A surface Zn atom (bonded to 3 O, and to N of the adsorbate; 0.3 Å above the adsorbate-free surface's top heavy atom) beside the adsorbed product of the step SiH3* → SiH2* + H* (earlier: SiH3(NiPr2) dissociates at its bond to NiPr2) on bare wurtzite ZnO(10-10) (coverage 0.75 per nm²) was studied in r2SCAN on r2SCAN+rVV10 geometries (remark: the product may have lower forms), where its Zn Bader charge (ground state) equals 1.26 e and its final-state Bader charge of Zn, including the core-hole charge equals 1.77 e.